First-principles data

crystal	symmetry	case	theory	remark	result
tetragonal NbRuCo$_3$Cu$_3$	No. 115	-	PBEsol	-	density of states within about 0.2 eV of the Fermi level 0.961 states/eV per atom; spin polarisation near the Fermi level -40.37 %; largest spin moment on one atom 1.230 μB
orthorhombic PtNiAl$_2$	No. 31	+0.5% biaxial strain in the (100) plane	PBE	-	density of states within about 0.2 eV of the Fermi level 0.360 states/eV per atom; energy relative to the unstrained cell 0.363 meV/atom; mean in-plane stress, positive in tension 0.892 GPa
tetragonal TiSeN$_2$S	No. 119	on the lattice of ZrSeN2S	PBE	-	density of states within about 0.2 eV of the Fermi level 0.717 states/eV per atom
orthorhombic HfTaSi	No. 38	+3% uniaxial strain along [010], other dimensions held	PBEsol	-	density of states within about 0.2 eV of the Fermi level 0.742 states/eV per atom
CaGdCuO4	I4mm	on the lattice of SrGdCuO4	PBEsol	-	density of states within about 0.2 eV of the Fermi level 0.297 states/eV per atom; spin polarisation near the Fermi level -0.26 %; largest spin moment on one atom 6.781 μB
Fe3AlH	Pm-3m	-	PBEsol	-	density of states within about 0.2 eV of the Fermi level 0.738 states/eV per atom; spin polarisation near the Fermi level -80.61 %; largest spin moment on one atom 2.062 μB
trigonal HfTaNbSe$_6$	No. 156	-	LDA	-	density of states within about 0.2 eV of the Fermi level 0.497 states/eV per atom
cubic TaN	-	-	rSCAN	-	density of states within about 0.2 eV of the Fermi level 0.355 states/eV per atom
InS	P63/mmc	started as NiAs type	PBE	-	density of states within about 0.2 eV of the Fermi level 0.320 states/eV per atom; mean Fermi velocity 7.311 10⁵ m/s
tetragonal Sr$_2$TiZrSe$_6$	No. 123	-	PBE	-	density of states within about 0.2 eV of the Fermi level 0.258 states/eV per atom
rhombohedral VTiCN	No. 160	-	MS2	-	density of states within about 0.2 eV of the Fermi level 0.412 states/eV per atom; mean Fermi velocity 4.390 10⁵ m/s
orthorhombic TaNbV$_2$N$_4$	No. 25	+2% biaxial strain in the (001) plane	PBE	-	density of states within about 0.2 eV of the Fermi level 0.109 states/eV per atom; energy relative to the unstrained cell 17.41 meV/atom; mean in-plane stress, positive in tension 13.74 GPa
B2 IrAl	Pm-3m	-	LDA	doubtful	density of states within about 0.2 eV of the Fermi level 0.280 states/eV per atom
trigonal B$_3$InN$_2$As$_2$	No. 156	-	LDA	-	density of states within about 0.2 eV of the Fermi level 0.060 states/eV per atom
trigonal Cd$_5$In$_3$	No. 156	-	PBEsol	-	density of states within about 0.2 eV of the Fermi level 0.396 states/eV per atom
tetragonal MnNiAgCd	No. 99	on the lattice of MnNiAgGa	LAK	-	density of states within about 0.2 eV of the Fermi level 0.395 states/eV per atom; mean Fermi velocity 5.814 10⁵ m/s; spin polarisation near the Fermi level -20.54 %; largest spin moment on one atom 3.968 μB
WVS₂Se₂	P3m1, No. 156	-	r2SCAN+rVV10	-	density of states within about 0.2 eV of the Fermi level 0.131 states/eV per atom; spin polarisation near the Fermi level -52.29 %; largest spin moment on one atom 1.003 μB
Si2CGe	P-4m2	-	PBEsol	-	density of states within about 0.2 eV of the Fermi level 0.222 states/eV per atom; mean Fermi velocity 5.206 10⁵ m/s; elastic constant C11 131.5 GPa; elastic constant C12 134.6 GPa; elastic constant C13 93.61 GPa; elastic constant C33 223.7 GPa
tetragonal ZrH	No. 131	on the lattice of TiH	LDA	-	density of states within about 0.2 eV of the Fermi level 0.462 states/eV per atom; mean Fermi velocity 4.490 10⁵ m/s
tetragonal Na$_5$NiSN$_2$	No. 123	-	r2SCAN	-	density of states within about 0.2 eV of the Fermi level 0.515 states/eV per atom; spin polarisation near the Fermi level 100 %; largest spin moment on one atom 0.589 μB
InSbPAs	Pmm2	-	PBE	doubtful	density of states within about 0.2 eV of the Fermi level 0.258 states/eV per atom; mean Fermi velocity 5.977 10⁵ m/s
orthorhombic Ti$_2$Nb$_2$CoRu$_3$	No. 69	-0.75% biaxial strain in the (100) plane	PBEsol	doubtful	density of states within about 0.2 eV of the Fermi level 1.127 states/eV per atom; energy relative to the unstrained cell 1.297 meV/atom; mean in-plane stress, positive in tension -1.660 GPa
tetragonal MoCoNiSi$_6$	No. 107	+1.5% biaxial strain in the (001) plane	PBE	-	density of states within about 0.2 eV of the Fermi level 0.344 states/eV per atom; energy relative to the unstrained cell 3.970 meV/atom; mean in-plane stress, positive in tension 3.144 GPa
Zr5C2O3	R-3m	on the lattice of Zr5C2N3	LDA	-	density of states within about 0.2 eV of the Fermi level 0.403 states/eV per atom
monoclinic MnFe$_5$Sn$_2$Ge$_2$	No. 8	-	PBE+rVV10L	-	density of states within about 0.2 eV of the Fermi level 0.526 states/eV per atom; spin polarisation near the Fermi level -5.78 %; largest spin moment on one atom 2.208 μB
hexagonal Sc$_4$GeAlC$_2$	No. 187	+1.5% uniaxial strain along [0001]	r2SCAN	-	density of states within about 0.2 eV of the Fermi level 0.314 states/eV per atom
tetragonal GaVS$_2$Se$_2$	No. 115	-	vdW-DF-cx	-	density of states within about 0.2 eV of the Fermi level 0.494 states/eV per atom; spin polarisation near the Fermi level 59.89 %; largest spin moment on one atom 1.052 μB
orthorhombic Ag$_3$Cu$_3$Sb$_2$	No. 25	-	PBE	-	density of states within about 0.2 eV of the Fermi level 0.283 states/eV per atom
HfTiNb2N4	P2/m	-0.75% biaxial strain in the (001) plane	LDA	-	density of states within about 0.2 eV of the Fermi level 0.398 states/eV per atom
CSi5	P3m1	-	r2SCAN	-	density of states within about 0.2 eV of the Fermi level 0.068 states/eV per atom
safflorite (CoAs$_2$)	No. 58	-	RPBE	-	density of states within about 0.2 eV of the Fermi level 0.346 states/eV per atom
monoclinic ZrTiNi$_2$	No. 6	-	LDA	-	density of states within about 0.2 eV of the Fermi level 0.764 states/eV per atom; mean Fermi velocity 2.316 10⁵ m/s